DFT results

O vacancy with added 2 H near the interface of SiO2 on the polar faces of 4H-SiC, d = 0.7 Å into a-SiO2 from interface 2, 4H-SiC(000-1) C face / a-SiO2; r2SCAN (remark: one site in one model; not checked against measurements); energy change on passivation with the atomic chemical potential set by H2 molecules and the Fermi level at the center of the 4H-SiC bandgap (negative if energy is released) -1.98 eV